Simulation summary

When a Se monovacancy in YBO$_2$Se (space group Cmc2$_1$, No. 36) is calculated with DD-RSH-CAM (remark: further charges may be stable), the (2+/1+) CTL above the VBM is 2.36 eV, the (2+/1+) CTL below the CBM is 1.95 eV, the (1+/0) CTL above the VBM is 3.24 eV and the (1+/0) CTL below the CBM is 1.07 eV.
We ran DD-RSH-CAM on Li substituting for Sr in Sr$_6$YAlB$_6$O$_{18}$ (space group R-3, No. 148) (remark: further charges may be stable) and found that its (0/1-) CTL above the VBM is 2.50 eV and its (0/1-) CTL below the CBM is 6.39 eV.
When Se on Cl's site in WO2Cl2 (space group Pmc21) is calculated with r2SCAN+rVV10 with HSE06 band edges (remark: further charges may be stable), the (3+/2+) CTL above the VBM is 1.15 eV, the (3+/2+) CTL below the CBM is 2.05 eV, the (2+/1+) CTL above the VBM is 1.29 eV, the (2+/1+) CTL below the CBM is 1.91 eV, the (1+/0) CTL above the VBM is 2.09 eV and the (1+/0) CTL below the CBM is 1.11 eV.
When interstitial Pr in PrBO3 (space group Pnma) is calculated with r2SCAN with HSE06 band edges (remark: 4f levels left out), the (3+/2+) CTL above the VBM is 3.94 eV, the (3+/2+) CTL below the CBM is 2.40 eV, the (2+/1+) CTL above the VBM is 4.66 eV, the (2+/1+) CTL below the CBM is 1.68 eV, the (1+/0) CTL above the VBM is 4.88 eV and the (1+/0) CTL below the CBM is 1.47 eV.
When F substituting for S in ordered ZnTe$_{0.5}$S$_{0.5}$ (space group Cm, No. 8) (site 2a at 0.92 0 0.28) is calculated with DFT-HSE06, the (1+/1-) CTL above the VBM is 1.43 eV and the (1+/1-) CTL below the CBM is 0.67 eV.
We ran DFT-HSE06 on a pair made of Y substituting for Zr and Ta substituting for Hf in ordered Hf$_{0.5}$Zr$_{0.5}$O$_2$ (space group Pc, No. 7) (an ordered alloy) and found that its (1+/0) CTL above the VBM is 0.47 eV, its (1+/0) CTL below the CBM is 5.11 eV, its (0/1-) CTL above the VBM is 4.77 eV and its (0/1-) CTL below the CBM is 0.82 eV.
When Li substituting for Hg in HgCu$_2$SiTe$_3$Se (space group Cm, No. 8) is calculated with r2SCAN+rVV10 with HSE06 band edges, the (0/1-) CTL above the VBM is 0.02 eV and the (0/1-) CTL below the CBM is 0.68 eV.
We ran DFT-HSE06 on an O monovacancy in beta-gallium sesquioxide (space group C2/m, No. 12) and found that its (2+/0) CTL above the VBM is 2.75 eV and its (2+/0) CTL below the CBM is 1.43 eV.
We ran DFT-HSE06 on Si on Ga's site in Sr2ScGaS5 (space group Cmc21) and found that its (1+/0) CTL above the VBM is 2.46 eV and its (1+/0) CTL below the CBM is 0.47 eV.
When an interstitial H atom in BaPdS$_2$O$_8$ (space group C2/m, No. 12) is calculated with DFT-HSE06, the (1+/0) CTL above the VBM is 1.93 eV and the (1+/0) CTL below the CBM is 1.39 eV.
We ran DD-RSH-CAM on Te vacancy in MgHg2CdTe4 (space group I-42m) and found that its (2+/0) CTL above the VBM is 0.91 eV, its (2+/0) CTL below the CBM is 0.51 eV, its (0/2-) CTL above the VBM is 1.25 eV and its (0/2-) CTL below the CBM is 0.18 eV.
We ran DFT-HSE06 on N on Se's site in CdAlAsSe (space group R3m) and found that its (0/1-) CTL above the VBM is 0.07 eV and its (0/1-) CTL below the CBM is 1.93 eV.
When Ca vacancy in pseudowollastonite (CaSiO3) (space group C2/c) (site 4a at 0 0 0) is calculated with DFT-HSE06, the (1-/2-) CTL above the VBM is 1.21 eV and the (1-/2-) CTL below the CBM is 5.33 eV.
We ran r2SCAN+rVV10 with HSE06 band edges on La substituting for Ca in Bi$_3$Ca$_5$F (space group I4/mcm, No. 140) (site 4c at 0 0 0) and found that its (1+/0) CTL above the VBM is 0.42 eV and its (1+/0) CTL below the CBM is 0.01 eV.
We ran DFT-HSE06 on Pd vacancy in ZnPdF6 (space group R-3) (remark: further charges may be stable) and found that its (0/1-) CTL above the VBM is 1.97 eV and its (0/1-) CTL below the CBM is 1.89 eV.
We ran r2SCAN with HSE06 band edges on a native S interstitial in HP3-silicon(IV) sulfide and found that its (2+/1+) CTL above the VBM is 0.59 eV, its (2+/1+) CTL below the CBM is 3.61 eV, its (1+/0) CTL above the VBM is 0.65 eV, its (1+/0) CTL below the CBM is 3.55 eV, its (0/2-) CTL above the VBM is 3.58 eV and its (0/2-) CTL below the CBM is 0.62 eV.
When a F monovacancy in UNa$_2$F$_8$ (space group I4/mmm, No. 139) is calculated with DD-RSH-CAM, the (1+/0) CTL above the VBM is 4.45 eV and the (1+/0) CTL below the CBM is 4.25 eV.
We ran r2SCAN+rVV10 with HSE06 band edges on a Te antisite on the Cd site in Zn$_2$CdTe$_3$ (space group Cc, No. 9) and found that its (1-/2-) CTL above the VBM is 1.50 eV and its (1-/2-) CTL below the CBM is 0.51 eV.
When Cu on V's site in sulvanite-type Cu3VTe4 (space group P-43m) is calculated with r2SCAN+rVV10 with HSE06 band edges (remark: further charges may be stable), the (1-/2-) CTL above the VBM is 0.86 eV and the (1-/2-) CTL below the CBM is 0.23 eV.
When N substituting for Se in ordered Cd$_{0.75}$Zn$_{0.25}$Se (space group P-43m, No. 215) is calculated with DFT-HSE06 (remark: further charges may be stable), the (1+/0) CTL above the VBM is 0.13 eV, the (1+/0) CTL below the CBM is 1.57 eV, the (0/1-) CTL above the VBM is 0.14 eV and the (0/1-) CTL below the CBM is 1.55 eV.
We ran DFT-HSE06 on an O monovacancy in magnesium ditantalate (space group Pbcn, No. 60) (site 8d at 0.08 0.12 0.59) and found that its (2+/1+) CTL above the VBM is 4.05 eV, its (2+/1+) CTL below the CBM is 1.70 eV, its (1+/0) CTL above the VBM is 4.41 eV, its (1+/0) CTL below the CBM is 1.35 eV, its (0/1-) CTL above the VBM is 5.42 eV and its (0/1-) CTL below the CBM is 0.34 eV.
We ran PBE0 on a pair made of a Si antisite on the N site and Al substituting for Si in beta-trisilicon tetranitride (remark: Al_Si–Si_N(+4) may not be converged) and found that its (4+/2+) CTL above the VBM is 0.79 eV.
We ran DFT-HSE06 on Cr substituting for Ga in Al$_2$GaAs$_3$ (space group Cc, No. 9) and found that its (1+/0) CTL above the VBM is 0.13 eV, its (1+/0) CTL below the CBM is 1.94 eV, its (0/1-) CTL above the VBM is 0.92 eV, its (0/1-) CTL below the CBM is 1.16 eV, its (1-/2-) CTL above the VBM is 1.95 eV and its (1-/2-) CTL below the CBM is 0.13 eV.
When Ni substituting for Ta in double perovskite TaInSr$_2$O$_6$ is calculated with DFT-HSE06, the (2+/1-) CTL above the VBM is 0.93 eV, the (2+/1-) CTL below the CBM is 4.92 eV, the (1-/2-) CTL above the VBM is 2.18 eV, the (1-/2-) CTL below the CBM is 3.67 eV, the (2-/3-) CTL above the VBM is 2.48 eV and the (2-/3-) CTL below the CBM is 3.36 eV.